DFT results

With PBEsol ΔSCF on r2SCAN+rVV10 geometries, we obtain for an O atom (in C6H15O3Si; bonded to C and Si; one of 2 alike) of reacted Si(OEt)4 (split into C6H15O3Si (on O) and C2H5O (on Si)) on dehydrated amorphous SiO2 surface exposing strained silicon atoms and bearing 1.4 free OH groups per square nanometer (coverage 0.69 × 10¹⁴ cm⁻²) (remark: its lab check passed, but had no case like this; one small patch, and a learned potential made the glass; the surface is metastable, as it has a lower form; other products may be lower) an O 1s core ionization energy (relative to the vacuum level of the surface with no adsorbate, calibrated using one experimental peak) of 537.73 eV and an O 1s BE shift from the substrate signal of -0.44 eV.